Computed values

formula; symmetry; case; theory; total spin magnetic moment of the cell [μ_B]; largest local spin magnetic moment μ_spin [μ_B]
Cs3MnI5; I4/mcm; neutral Cs interstitial, 36-atom cell; r²SCAN; 19; 4.444